Mn₃CrTa₄ (P4/mmm) / r2SCAN / imaginary dielectric function ε_2 (interband only) at 0.5 eV: 14 / imaginary dielectric function ε_2 (interband only) at 0.75 eV: 18 / imaginary dielectric function ε_2 (interband only) at 1 eV: 23 / imaginary dielectric function ε_2 (interband only) at 1.25 eV: 22 / imaginary dielectric function ε_2 (interband only) at 1.5 eV: 25 / imaginary dielectric function ε_2 (interband only) at 2 eV: 30